{"formula": "Cl on S's site in free-standing monolayer 2H-MoS2", "xc": "rev-vdW-DF2", "remark": "a further charge may be stable", "equilibrium charge state at midgap [e]": 1}
{"formula": "O on Se's site beside O on Se's site across the layer in free-standing monolayer 2H-WSe2", "xc": "DFT-HSE06", "equilibrium charge state at midgap [e]": 0.00, "only thermodynamically stable charge state [e]": 0.00}
{"formula": "free-standing hexagonal BN monolayer with one N atom replaced by P", "xc": "DFT-HSE06", "equilibrium charge state at midgap [e]": 0.00, "only thermodynamically stable charge state [e]": 0.00}
{"formula": "N interstitial within a freestanding 2H-WS2 monolayer", "xc": "r2SCAN+rVV10", "equilibrium charge state at midgap [e]": 0.00}
{"formula": "P substituting for Se in free-standing monolayer 2H-MoSe2", "xc": "r2SCAN+rVV10", "equilibrium charge state at midgap [e]": -1}